At the RPBE//rev-vdW-DF2 level, the elementary step CCHCHCHCCHO* + O* → CCCHCHCCHO* + OH* on Mo(111) shows an activation barrier from the separately adsorbed reactants of 0.97 eV. According to r2SCAN+rVV10//rev-vdW-DF2, the elementary step CH2C(C)NCHC* + O* → CHC(C)NCHC* + OH* on Ni(111) (remark: the same calculation in rev-vdW-DF2 missed its lab check) has an activation barrier from the separately adsorbed reactants of 1.29 eV. At the rev-vdW-DF2 level, the reaction Me-amd* + N2H4* → HMe-amd* + NH2NH* on Ru(10-11) (HMe-amd: N,N'-dimethylacetamidine, Me-amd: N,N'-dimethylacetamidinate) (remark: this method missed its lab check) shows an activation barrier from the separately adsorbed reactants of 0.70 eV. According to rev-vdW-DF2, the elementary step CH2CCCH2CHC* + O* → CH2CCCHCHC* + OH* on Ir(211) (remark: this method missed its lab check) has an activation barrier from the separately adsorbed reactants of 1.19 eV. According to r2SCAN+rVV10//rev-vdW-DF2, the reaction Al(CH3CH(CH2)CH3)2* + TiCpCl3* → Al(CH3CH(CH2)CH3)2Cl* + TiCpCl2* on Al-terminated γ-TiAl(110) (remark: the same calculation in rev-vdW-DF2 missed its lab check; the energy of spin polarization is rev-vdW-DF2's; only an estimate, as no saddle converged; the slab's lower magnetic state isn't used) has an activation barrier from the separately adsorbed reactants of 0.52 eV. At the optB88-vdW//rev-vdW-DF2 level, the elementary step CH3C(CH2)NC(CH3)NC(CH2)CH2* + O* → CH3C(CH)NC(CH3)NC(CH2)CH2* + OH* on Cu(111) (remark: the same calculation in rev-vdW-DF2 missed its lab check) shows an activation barrier from the separately adsorbed reactants of 0.81 eV. According to rev-vdW-DF2, the reaction HI* + O* → OH* + I* on Al-terminated Al3Ti(110) (remark: this method missed its lab check; the top lies below the separated reactants or products) has an activation barrier from the separately adsorbed reactants of -0.01 eV. At the rev-vdW-DF2 level, the surface reaction H2O* + Cl* ⟶ HCl* + OH* on the Al/Rh-terminated RhAl(110) slab (remark: this method missed its lab check) shows an activation barrier from the separately adsorbed reactants of 1.06 eV. According to rev-vdW-DF2, the reaction CoCp2* + O* → Co(cyclo[CCHCHCHCH])(Cp)* + OH* on Co(0001) (remark: this method missed its lab check) has an activation barrier from the separately adsorbed reactants of 0.79 eV. According to rev-vdW-DF2, the step in which adsorbed Al(CH3)2 and adsorbed ScCl3 react to give adsorbed Al(CH3)2Cl and adsorbed ScCl2 on Al/Sc-terminated Al3Sc(111) (remark: this method missed its lab check; the saddle is only one stage's, and another may be higher; DFT didn't follow the whole path) has an activation barrier from the separately adsorbed reactants of 1.07 eV. At the optB88-vdW//rev-vdW-DF2 level, the reaction Ta(N(CH3)2)2* + H* → Ta(N(CH3)2)* + HN(CH3)2* on N-terminated ε-TaN(10-11) (remark: the same calculation in rev-vdW-DF2 missed its lab check; the saddle is only one stage's, and another may be higher; DFT didn't follow the whole path) shows an activation barrier from the separately adsorbed reactants of 2.07 eV. According to rev-vdW-DF2, the reaction NH3* + Br* → NH2* + HBr* on Si-terminated NbSi2(10-12) (remark: this method missed its lab check) has an activation barrier from the separately adsorbed reactants of 1.35 eV. At the optB88-vdW//rev-vdW-DF2 level, the elementary step CH3NC(CH3)NCH* + O* → CH3NC(CH3)NC* + OH* on Rh(111) (remark: the same calculation in rev-vdW-DF2 missed its lab check) shows an activation barrier from the separately adsorbed reactants of 1.53 eV. At the RPBE//rev-vdW-DF2 level, the reaction Ir(EtCp)(cod)* + H* → Ir(cod)* + EtCpH* on Si-terminated IrSi(011) (axes b < a < c) (EtCpH: 1-ethylcyclopentadiene, cod: 1,5-cyclooctadiene) (remark: the path may rise further; the barrier may be far too high, as the path may not begin at the reactant's lowest pose; only an estimate, as no saddle converged) shows an activation barrier from the separately adsorbed reactants of 1.73 eV. At the optB88-vdW//rev-vdW-DF2 level, the formation of SiH3SiH2* and HF* from Si2H6* and F* on Si-terminated MoSi2(10-11) (hexagonal phase) (remark: the same calculation in rev-vdW-DF2 missed its lab check) shows an activation barrier from the separately adsorbed reactants of 1.77 eV. At the optB88-vdW//rev-vdW-DF2 level, the reaction TiCl4* + H* → TiCl3* + HCl* on Si-terminated C54-TiSi2(111) (remark: the same calculation in rev-vdW-DF2 missed its lab check) shows an activation barrier from the separately adsorbed reactants of 1.26 eV.